Q: What does r2SCAN+U give for Ni7YO12 (Im-3)?
A: The heat of formation is -1.3 eV per atom.